We ran transition-state theory on RPBE with PBEsol's prefactor on a single adatom of Ru on Ta(110) with one quarter of its top-layer sites taken by Mn (remark: not checked against measurements; the clean slab's structure differs between functionals; the added element's arrangement is assumed; the prefactor is assumed, and may be tenfold off) and found that its exchange rate per path with a surface atom at 25 °C is 3400 s⁻¹, its exchange rate per path with a surface atom at 100 °C is 210000 s⁻¹, its exchange rate per path with a surface atom at 250 °C is 2.4e+07 s⁻¹ and its exchange rate per path with a surface atom at 400 °C is 3.3e+08 s⁻¹.
When a single Cu adatom on one layer of pseudomorphic Cu on Pt(111) is calculated with transition-state theory on r2SCAN+rVV10 (remark: not checked against measurements; the program warned about an electronic state; the added element's arrangement is assumed; the prefactor is assumed, and may be tenfold off), the exchange rate per path with a surface atom at 25 °C is 3e+08 s⁻¹, the exchange rate per path with a surface atom at 100 °C is 1.8e+09 s⁻¹, the exchange rate per path with a surface atom at 250 °C is 1.5e+10 s⁻¹ and the exchange rate per path with a surface atom at 400 °C is 4.6e+10 s⁻¹.